Simulation summary

Compound	Symmetry	Functional	Result
ordered Hg₀.₅Cd₀.₅Se	R3m, rhombohedral	r²SCAN+rVV10	zz component of the Cd electric-field-gradient tensor in its principal axis system 0.59 ×10²¹ V/m²; (V_xx − V_yy)/V_zz at the Cd site 0.00
K3Ca2NpO6	C2/m	r²SCAN shifted to the HSE06 gap	refractive index n for 589 nm light polarised almost normal to the a–b plane 1.78; refractive index at 589 nm in a direction 7° from the a axis 1.83; refractive index along the b axis at 589 nm 1.84
francium lithium magnesium sulfide (FrLiMgS₂)	I4̄m2, tetragonal	r²SCAN+rVV10	E(VB) − E(VB−1) 0.00 eV
V₂Ir₃Pt intermetallic	Cmmm, orthorhombic	r²SCAN	bare intraband plasma frequency ħω_p 4.55 eV; minimum unscreened plasma energy over polarizations 4.18 eV; percentage of solar radiation absorbed by an opaque slab 33 %; visible transmittance T_vis at a film thickness of 10 nm 9 %; bandwidth of hyperbolic dispersion 0.00 eV; ⟨ε_2^inter⟩ (800–2500 nm) 60
thallium gold technetium oxide (TlAuTc₂O₈)	C2/m, monoclinic	r²SCAN+rVV10	conduction-band effective mass 2.90 m0
potassium thallium silver chloride (KTlAgCl₄)	Cmcm, orthorhombic	r²SCAN+rVV10	zz component of the Ag electric-field-gradient tensor in its principal axis system -4.89 ×10²¹ V/m²; (V_xx − V_yy)/V_zz at the Ag site 0.00
TaPdPt₆ intermetallic	P4/mmm, tetragonal	r²SCAN	optical reflectivity R at 450 nm 66 %; optical reflectivity R at 550 nm 67 %; optical reflectivity R at 633 nm 66 %; optical reflectivity R at 650 nm 65 %
ordered TiGa₁.₅Al₁.₅	Pmmm, orthorhombic	r²SCAN	interband part of Im ε(ω) at a photon energy of 3 eV 17; interband part of Im ε(ω) at a photon energy of 5 eV 18
MgRu2Si	Cmcm	r²SCAN	atomic volume 14.2 Å^3/atom
gold indium bismuth antimonide (Au₄InBiSb₂)	I4/mmm, tetragonal	r²SCAN	C_abs/V of a small sphere in water (400–700 nm) 7.2 μm²/μm³; C_abs/V of a small sphere in water (700–1350 nm) 1.7 μm²/μm³
Ti₈CN₂	C2/m, monoclinic	r²SCAN	shortest Ti–N bond length 2.04 Å; shortest Ti–C bond length 2.09 Å
Sc₃Cu₂Ag₃ intermetallic	P6̄2m, hexagonal	r²SCAN	intraband plasma frequency 3.11 eV; root mean square (RMS) electron velocity on the Fermi surface 3.50 ×10⁵ m/s; ρλ 19.3 ×10⁻¹⁶ Ω m²; lowest plasma frequency ω_p 2.77 eV; largest principal plasma frequency 3.69 eV; ρλ along the most favorable axis 14.9 ×10⁻¹⁶ Ω m²
AcBiO4	P21/c	r²SCAN	average Bi Bader charge 2.59 e; average Ac Bader charge 2.35 e; average O Bader charge -1.23 e
Zr₂Pd₉Au intermetallic	P4/mmm, tetragonal	r²SCAN	bare intraband plasma frequency ħω_p 3.92 eV; minimum unscreened plasma energy over polarizations 2.13 eV; lowest plasmon energy 8.98 eV; percentage of solar radiation absorbed by an opaque slab 43 %; visible transmittance T_vis at a film thickness of 10 nm 10 %; bandwidth of hyperbolic dispersion 0.00 eV
rubidium technetium oxide (Rb₃TcO₃)	Cmcm, orthorhombic	r²SCAN	electron m* (∥ b) 39 m0; m_e* along a 43 m0
yttrium copper telluride (Y₆CuTe₂)	P6̄2m, hexagonal	r²SCAN+rVV10	intraband plasma frequency 2.17 eV; root mean square (RMS) electron velocity on the Fermi surface 2.53 ×10⁵ m/s; ρλ 28.0 ×10⁻¹⁶ Ω m²; lowest plasma frequency ω_p 1.39 eV; largest principal plasma frequency 3.20 eV; ρλ along the most favorable axis 13.7 ×10⁻¹⁶ Ω m²
Mg3Rh2Ga2	R-3m	r²SCAN	rigidity modulus 37.2 GPa; Young's modulus (Y) 98.2 GPa; Poisson ratio (ν) 0.32; theoretical density 6.08 g/cm^3; bulk modulus under hydrostatic loading 83.4 GPa; universal anisotropic index 2.1
scandium hafnium selenide (Sc₂HfSe₄)	Cmmm, orthorhombic	r²SCAN	ε_1 at 633 nm 2.6; absorptive part ε_2 of the complex permittivity for 633 nm light 1.7
TeS	P2₁2₁2₁, orthorhombic	r²SCAN+rVV10	hole effective mass along the a axis 0.57 m0; b-axis hole mass m_h,b 1.5 m0; hole effective mass along the c axis 1.6 m0
Sr2LaOsO6	P21/c	r²SCAN	ΔE to next VB (same spin) 0.08 eV
Ba2Pd2Zn15	R-3m	r²SCAN	zz component of the Ba electric-field-gradient tensor in its principal axis system 1.96 ×10²¹ V/m²; (V_xx − V_yy)/V_zz at the Ba site 0.00; magnitude of e²qQ/h at the Ba site 11.2 MHz; highest ν_NQR(Ba) 5.59 MHz; zz component of the Pd electric-field-gradient tensor in its principal axis system 1.45 ×10²¹ V/m²; (V_xx − V_yy)/V_zz at the Pd site 0.00
ScFeRhIr intermetallic	F4̄3m, cubic	r²SCAN	optical reflectivity R at 450 nm 55 %; optical reflectivity R at 550 nm 54 %; optical reflectivity R at 633 nm 57 %; optical reflectivity R at 650 nm 58 %
SrY4Rh5	P4/mmm	r²SCAN	optical reflectivity R at 450 nm 35 %; optical reflectivity R at 550 nm 44 %; optical reflectivity R at 633 nm 53 %; optical reflectivity R at 650 nm 54 %
NdCuAl₃ intermetallic	I4mm, tetragonal	r²SCAN	ΔH_f -0.52 eV atom⁻¹